compound	space group	system	method	substitution energy E_sub [eV]
Y5NiPb3	P63/mcm	Ag substituting for Ni, 1 in 4	DFT-HSE06	0.34